orthorhombic titanium dioxide (space group Pmmn, orthorhombic) / PBEsol (remark: doubtful) / n_∞ (orientational average) 2.347 [measured: TiO2 (phase not stated): refractive index = 2.9 (at 488 nm, 298 K)]